crystal	system	method	remark	E_B(P 2p3/2) − E_B(P 2p3/2 of P bonded to 3 Cl in gas-phase PCl3) [eV]
bare α-Al2O3(0001)	P atom (bonded to 3 Cl, and to Al of the surface) of intact adsorbed PCl3, coverage 0.73 per nm²	HSE06 ΔSCF on r2SCAN+rVV10 geometries	not checked against measurements; at best metastable, as a reacted form is lower; less sure, as electrons probably drifted into a level that the hole pulls down	-0.23